Relaxed structures from a DFT study of As on N's site next to Fe on Ga's site in GaN (P63mc)

They can include metastable forms, forms that only their symmetry keeps from distorting, and reference structures, such as a clean host or a free molecule. Many lattices were held, and may come from another functional. Learned potentials proposed many of the starting structures, and made any amorphous part.

A supercell with the defect (1 As, 1 Fe, 77 Ga and 77 N atoms, charge -1, net moment 4 μB), relaxed in HSE06:
156
Lattice="11.1438 -2.7574 5.1846 -1.592 -8.2721 10.3692 6.3679 -5.5148 -10.3692" pbc="T T T"
N 7.959 -6.43 -8.416
Ga 6.357 -7.35 -7.798
N 6.352 -7.351 -5.86
N 9.578 -7.365 -5.854
N 4.75 -4.612 -5.862
N 12.734 -7.345 -5.805
Ga 6.376 -9.168 -5.179
Ga 9.556 -9.185 -5.171
Ga 7.964 -6.479 -5.23
Ga 4.779 -6.432 -5.186
Ga 11.138 -6.428 -5.175
N 15.909 -9.2 -3.255
N 7.965 -6.578 -3.339
N 6.202 -3.594 -3.347
N 6.356 -9.205 -3.231
N 9.569 -9.213 -3.225
N 12.74 -9.192 -3.237
N 4.777 -6.431 -3.23
N 11.14 -6.431 -3.222
N 3.146 -3.676 -3.233
Fe 7.942 -4.512 -3.135
Ga 4.775 -10.11 -2.593
Ga 7.96 -10.1 -2.597
Ga 11.154 -10.12 -2.596
Ga 14.325 -10.113 -2.595
Ga 9.529 -7.352 -2.594
Ga 12.726 -7.352 -2.592
Ga 15.904 -7.367 -2.616
Ga 6.392 -7.345 -2.599
Ga 4.761 -4.583 -2.596
As 7.961 -4.594 -0.824
N 6.36 -12.868 -0.637
N 4.752 -10.141 -0.641
N 7.957 -10.117 -0.639
N 11.173 -10.142 -0.644
N 14.33 -10.111 -0.64
N 3.18 -7.353 -0.638
N 6.321 -7.433 -0.638
N 9.593 -7.439 -0.632
N 12.733 -7.357 -0.638
N 4.678 -4.589 -0.634
N 11.247 -4.589 -0.628
N 3.167 -1.833 -0.637
Ga 4.764 -11.963 0.005
Ga 11.16 -11.966 -0.008
Ga 7.947 -11.943 -0.001
Ga 14.331 -11.947 -0.002
Ga 6.339 -9.239 -0.008
Ga 9.584 -9.248 -0.004
Ga 12.741 -9.193 -0.002
Ga 4.78 -6.43 -0.001
Ga 11.136 -6.432 -0.002
Ga 14.325 -6.439 0
Ga 3.118 -3.676 0
Ga 1.583 -0.915 0.002
Ga 7.957 -6.664 0.078
Ga 6.17 -3.565 0.082
N 9.546 -14.7 1.942
N 11.152 -11.955 1.944
N 3.192 -9.187 1.944
N 6.365 -9.201 1.943
N 4.77 -11.955 1.956
N 7.958 -11.947 1.952
N 14.327 -11.948 1.953
N 9.565 -9.207 1.95
N 12.735 -9.197 1.954
N 7.954 -6.492 2.017
N 1.597 -6.428 1.955
N 4.777 -6.433 1.96
N 11.128 -6.434 1.958
N 3.167 -3.679 1.952
N 6.317 -3.652 2.019
N 9.594 -3.656 2.021
Ga 7.955 -4.601 2.533
Ga 6.368 -12.867 2.594
Ga 9.559 -12.868 2.574
Ga 12.739 -12.871 2.588
Ga 4.776 -10.108 2.576
Ga 7.962 -10.102 2.576
Ga 11.151 -10.123 2.595
Ga 14.335 -10.107 2.591
Ga 3.184 -7.352 2.591
Ga 6.348 -7.373 2.62
Ga 9.561 -7.374 2.616
Ga 12.718 -7.357 2.586
Ga 1.583 -4.593 2.6
Ga 4.748 -4.603 2.62
Ga 11.167 -4.603 2.615
Ga 3.188 -1.841 2.579
Ga 6.358 -1.817 2.619
N 6.373 -12.862 4.548
N 9.581 -12.88 4.511
N 12.738 -12.869 4.541
N 1.638 -10.115 4.547
N 4.786 -10.086 4.514
N 7.968 -10.083 4.514
N 11.143 -10.117 4.548
N 12.694 -7.362 4.541
N 3.187 -7.347 4.545
N 7.951 -4.603 4.516
N 14.316 -15.626 4.562
N 6.357 -7.363 4.567
N 9.547 -7.358 4.561
N 1.595 -4.584 4.55
N 4.77 -4.605 4.566
N 11.144 -4.602 4.562
Ga 4.724 -11.924 5.118
Ga 8.015 -11.92 5.125
Ga 12.729 -14.699 5.192
Ga 11.15 -11.953 5.191
Ga 14.324 -11.947 5.178
Ga 3.207 -9.184 5.192
Ga 6.376 -9.204 5.193
Ga 9.556 -9.193 5.197
Ga 12.732 -9.195 5.185
Ga 1.604 -6.42 5.187
Ga 4.775 -6.439 5.199
Ga 7.951 -6.434 5.175
Ga 11.126 -6.438 5.193
Ga 6.37 -3.679 5.174
Ga 9.535 -3.688 5.162
N 8.125 -11.872 7.025
N 12.729 -14.703 7.138
N 11.183 -11.948 7.14
N 3.175 -9.163 7.141
N 6.375 -9.209 7.146
N 9.572 -9.167 7.144
N 1.59 -6.425 7.139
N 4.784 -6.446 7.147
N 7.957 -6.435 7.134
N 11.145 -6.429 7.137
Ga 9.565 -12.853 7.78
Ga 12.754 -12.867 7.779
Ga 1.6 -10.111 7.774
Ga 4.762 -10.119 7.775
Ga 7.985 -10.126 7.777
Ga 11.149 -10.111 7.776
Ga 6.375 -7.371 7.777
Ga 0.003 -7.348 7.777
Ga 3.179 -7.34 7.778
Ga 9.554 -7.342 7.777
N 11.166 -10.099 9.734
N 4.725 -10.036 9.733
N 8.022 -10.036 9.737
N 6.38 -7.366 9.731
N 3.17 -7.322 9.73
N 9.569 -7.319 9.729
Ga 11.213 -11.942 10.375
Ga 6.374 -9.21 10.367
Ga 3.151 -9.147 10.363
Ga 9.592 -9.141 10.372
Ga 8.161 -11.838 10.453
N 11.155 -11.943 12.33
N 6.367 -9.198 12.328
N 9.556 -9.188 12.328
Ga 7.964 -10.093 12.986
